La3RhAu (Cmcm), (110) surface, 11.7 Å film by DFT-PBEsol -> electron work function 2.9 eV
Nb12MoAl3 (Pmmm), neutral Al vacancy (site 1 of 2), 32-atom cell, from the pure elements by hybrid DFT (HSE06) (remark: doubtful: it includes the strain energy of another functional's geometry) -> formation energy 4.6 eV